Computed values

compound	space group	case	functional	theoretical minimum direct band gap [eV]
K4SSe	P4/mmm	-	r2SCAN	2.621
Ba3CaSe4	P4/mmm	uniaxially strained by -1.5% along [110]	HSE06	2.728